First-principles data

Ga-doped wurtzite AlN with Ga on 16.7% of cation sites, cell and ions relaxed to zero stress, single Al40Ga8N48 SQS cell
functional: r2SCAN+rVV10
mean Bader charge on Al atoms: 2.50 e
mean Bader charge on Ga atoms: 1.66 e
mean Bader charge on N atoms: -2.36 e

wurtzite Al0.67Sc0.33N with La on 8.33% of the cation sites, (0001) film at +2% biaxial strain, one quasi-random Al28Sc16La4N48 cell
functional: r2SCAN+rVV10
mean Bader charge on Al atoms: 2.48 e
mean Bader charge on Sc atoms: 1.88 e
mean Bader charge on La atoms: 1.80 e
mean Bader charge on N atoms: -2.23 e

monoclinic ZrO2 of space group P21/c doped with Al (6.25% of cation sites) and Ga (6.25% of cation sites), compensated by vacancies on 3.12% of O sites, cell and ions relaxed to zero stress, single Zr28Al2Ga2O62 SQS cell
functional: r2SCAN+rVV10
mean Bader charge on Al atoms: 2.59 e
mean Bader charge on Zr atoms: 2.67 e
mean Bader charge on Ga atoms: 2.00 e
mean Bader charge on O atoms: -1.36 e

wurtzite Al0.67Sc0.33N with C on 2.08% of the anion sites and O on 2.08% of the anion sites, stress-free, one quasi-random Al32Sc16CN46O cell
functional: r2SCAN+rVV10
mean Bader charge on Al atoms: 2.49 e
mean Bader charge on Sc atoms: 1.88 e
mean Bader charge on N atoms: -2.29 e
mean Bader charge on O atoms: -1.64 e
mean Bader charge on C atoms: -2.84 e

aluminum–gadolinium co-doped tetragonal ZrO2 (P42/nmc), on 3.12% and 3.12% of cation sites respectively, with 1.56% of O sites vacant as compensation, cell and ions relaxed to zero stress, single Zr30AlGdO63 SQS cell
functional: r2SCAN+rVV10
mean Bader charge on Al atoms: 2.59 e
mean Bader charge on Zr atoms: 2.69 e
mean Bader charge on Gd atoms: 2.22 e
mean Bader charge on O atoms: -1.36 e

wurtzite AlN with 8.33% Ca and 8.33% Hf on the cation sublattice, (0001) layer biaxially strained by 0%, one Al40Ca4Hf4N48 quasirandom cell, no configurational averaging
functional: r2SCAN+rVV10
mean Bader charge on Al atoms: 2.49 e
mean Bader charge on Ca atoms: 1.43 e
mean Bader charge on Hf atoms: 2.33 e
mean Bader charge on N atoms: -2.39 e

wurtzite Al0.75Sc0.25N with 8.33% Ca and 8.33% Zr on the cation sublattice, cell and ions relaxed to zero stress, single Al28Sc12Zr4Ca4N48 SQS cell
functional: r2SCAN+rVV10
mean Bader charge on Al atoms: 2.49 e
mean Bader charge on Zr atoms: 2.29 e
mean Bader charge on Sc atoms: 1.89 e
mean Bader charge on Ca atoms: 1.43 e
mean Bader charge on N atoms: -2.23 e

zinc blende Al0.75Sc0.25N with P on 8.33% of the anion sites, cell and ions relaxed to zero stress, single Al36Sc12P4N44 SQS cell
functional: r2SCAN+rVV10
mean Bader charge on Al atoms: 2.46 e
mean Bader charge on Sc atoms: 1.88 e
mean Bader charge on N atoms: -2.33 e
mean Bader charge on P atoms: -2.23 e

monoclinic (P21/c) ZrO2 with Al on 6.25% of the cation sites and Ta on 6.25% of the cation sites, stress-free, one quasi-random Zr28Al2Ta2O64 cell
functional: r2SCAN+rVV10
mean Bader charge on Al atoms: 2.60 e
mean Bader charge on Zr atoms: 2.68 e
mean Bader charge on Ta atoms: 3.04 e
mean Bader charge on O atoms: -1.35 e

wurtzite AlN doped with In (8.33% of all cation sites), with the dopants restricted to alternating c-planes, Al44In4N48 cell at its equilibrium lattice parameters
functional: r2SCAN+rVV10
mean Bader charge on Al atoms: 2.50 e
mean Bader charge on In atoms: 1.56 e
mean Bader charge on N atoms: -2.42 e

Al0.83Sc0.17N:Lu (8.33 cat%), layered hexagonal structure with the layers fixed flat, cell and ions relaxed to zero stress, single Al36Sc8Lu4N48 SQS cell
functional: r2SCAN+rVV10
mean Bader charge on Al atoms: 2.51 e
mean Bader charge on Lu atoms: 1.91 e
mean Bader charge on Sc atoms: 1.88 e
mean Bader charge on N atoms: -2.36 e

antipolar orthorhombic (Pbca) HfO2 with Al on 12.5% of the cation sites, Ge on 6.25% of the cation sites and compensating vacancies on 3.12% of the O sites, stress-free, one quasi-random Hf26Al4Ge2O62 cell
functional: r2SCAN+rVV10
mean Bader charge on Al atoms: 2.59 e
mean Bader charge on Hf atoms: 2.72 e
mean Bader charge on Ge atoms: 2.52 e
mean Bader charge on O atoms: -1.39 e